DFT results

Formula & Symmetry & Functional & Result \\
\hline
NiPdAg & P4/nmm & r2SCAN & mean net atomic charge of Ni from Bader analysis 0.16 e; mean net atomic charge of Pd from Bader analysis -0.23 e; mean net atomic charge of Ag from Bader analysis 0.07 e \\
Ni$_5$MnO$_4$(BO$_3$)$_2$ & Pmc2$_1$, no. 26 & r2SCAN+U & mean net atomic charge of Ni from Bader analysis 1.37 e; mean net atomic charge of Mn from Bader analysis 1.88 e; mean net atomic charge of B from Bader analysis 2.41 e; mean net atomic charge of O from Bader analysis -1.36 e \\